| Crystal | Symmetry | Method | Remark | Maximum zone-center phonon frequency (no LO-TO splitting) [1/cm] |
|---|---|---|---|---|
| YAuSi | P-6m2, No. 187 | DFT-PBEsol | doubtful: it relaxed to a cell whose proportions differ from the given one's by over 8%; without LO-TO splitting | 322 |